DFT results

Q: What does r2SCAN+D4 give for AsF5 (P6_3/mmc, no. 194) (species: F2)?
A: The mean energy to give off all its F2 is 5.36 eV per molecule and the mass that it can give off as F2 is 55.9 %.